Calculated properties

orthorhombic Rh5GeB2 in Immm, #71 by r2SCAN (remark: metallic, and in good metals electrons carry most of the heat) → bulk-to-shear modulus ratio 3.23, P-wave velocity VP 5.68 km/s, vt 2.66 km/s, average sound velocity 2.99 km/s, θD 385 K, minimum phonon thermal conductivity 1.1 W/m·K
orthorhombic La3AsS6 in Cmc21, #36 by r2SCAN+rVV10 → bulk-to-shear modulus ratio 2.47, P-wave velocity VP 4.14 km/s, vt 2.12 km/s, average sound velocity 2.38 km/s, θD 236 K, minimum phonon thermal conductivity 0.52 W/m·K
monoclinic Sm2OS2 in P21/c, #14 by r2SCAN → bulk-to-shear modulus ratio 2.16, P-wave velocity VP 4.96 km/s, vt 2.65 km/s, average sound velocity 2.96 km/s, θD 322 K, minimum phonon thermal conductivity 0.76 W/m·K
Mn2CoAl in F-43m by r2SCAN → bulk-to-shear modulus ratio 1.14, P-wave velocity VP 5.94 km/s, vt 3.78 km/s, average sound velocity 4.15 km/s, θD 534 K, minimum phonon thermal conductivity 1.4 W/m·K